Within DFT (LDA), In replacing Sn (site 2 of 2) in ordered Sn₀.₇₅Ge₀.₂₅O₂ (space group Cmmm, #65) (1 of 6 replaced) (remark: doubtful: it includes the strain energy of another functional's geometry) is found to have a substitution energy E_sub of 2.01 eV.

Within MACE-MPA-0 (machine-learned potential), vanadium replacing Nb in D022 niobium trialuminide (1 of 9 replaced) is found to have a substitution energy E_sub of 0.82 eV.